Computed values

GGA-PBEsol gives SrIrCuO5 in C2/c (remark: doubtful) an energy of formation of -1.3 eV per atom. vdW-DF3-opt2 gives ZrTa₃Pt₂Ge₄ in Cm an energy of formation of -0.4 eV per atom. r2SCAN+D3(BJ) predicts that a neutral Li interstitial in Sc2Br2Cl in C2/m (30-atom cell, from the pure elements) has a defect formation energy of -0.4 eV. optB88-vdW predicts that WRu₂Ni₂ in Fmm2 has a volume of 13 Å³ per atom. GGA-PBEsol gives Pt₂Ge in P31m a lattice constant a of 6.754 Å and a lattice constant c of 3.464 Å. r²SCAN predicts that V_Sr⁰ in Sr₂Ir₅Ge₄ in Fmmm (33-atom supercell) has a density of states within about 0.4 eV of the Fermi level of 0.326 states/eV per atom. GGA-PBEsol predicts that GaBiV₂O₈ in P-1 has a volume of 11 Å³ per atom. r²SCAN predicts that As_Sb⁰ in a sheet of SbAsO₃ (30-atom supercell) has a calculated widest gap near the Fermi level of 4.557 eV and a calculated gap between filled and empty levels of 4.557 eV. mBEEF predicts that Pb_In in MgSc₂In in Cmcm (1/12 substitution) has a density of states within about 0.4 eV of the Fermi level of 0.724 states/eV per atom. vdW-DF predicts that V_Ca⁰ (site 1 of 2) in Ca₃Pt₄Ga₄ in I-42m (33-atom cell, chemical potentials of the pure elements) (remark: doubtful: it includes the strain energy of another functional's geometry) has a defect formation energy of 2.1 eV. HSE03 predicts that an Y₄ScAg₅(110) slab in P4/mmm (t_film = 9.9 Å) (remark: doubtful: it includes the strain energy of another functional's geometry) has a surface energy of 1.1 J/m². r2SCAN+rVV10 gives Cd_Ca in CaMgNi₂In₄ in Amm2 (1/4 substitution) a density of states within about 0.4 eV of the Fermi level of 0.408 states/eV per atom. HISS gives Fe₂CoPtNi₂ in P4mm a net moment of 1.7 μB per atom. r²SCAN gives Co substituting for Al in NiAs-type AlAs in P63/mmc (1 in 18) a density of states within about 0.4 eV of the Fermi level of 0.194 states/eV per atom. HSE predicts that W_Hf in HfTi₂V₂N₅ in I4/mmm (1/5 substitution) (remark: doubtful: the cells may differ in a second way, such as a distortion that only some of them made, so their differences needn't come from the stated change) has a density of states within about 0.4 eV of the Fermi level of 0.245 states/eV per atom. r²SCAN gives a La₃AuGa₃Ge₂(10-10) slab in P-62m (t_film = 18.9 Å) a surface energy of 0.8 J/m².